[HSE06 + Boltzmann transport with a constant mean free path] HfSb2 (space group No. 129), crystal structure from r2SCAN (remark: not checked against measurements): transverse orbital magnetoresistance Δρ/ρ (averaged over three axes, with field times mean free path at 100 T nm) = 1.8 %, transverse orbital magnetoresistance Δρ/ρ (averaged over three axes, with field times mean free path at 1000 T nm) = 60 %, longitudinal orbital magnetoresistance Δρ/ρ (averaged over three axes, with field times mean free path at 100 T nm) = 0.64 %, longitudinal orbital magnetoresistance Δρ/ρ (averaged over three axes, with field times mean free path at 1000 T nm) = 8.8 %